Calculated properties

## MoCl₅ on the (101) face of low-cristobalite SiO₂ bearing 4.9 single silanol groups per nm², molecular adsorbate, areal density 0.61 nm⁻²
r²SCAN+rVV10 results
deformation energy of the surface: 0.26 eV
deformation energy of the adsorbate: 0.44 eV
interaction energy of the deformed adsorbate and surface: -1.68 eV
nonlocal dispersion term of the adsorption energy: -0.43 eV
zero-point energy change on adsorption: 0.02 eV
highest harmonic wavenumber of the adsorbate: 411 cm-1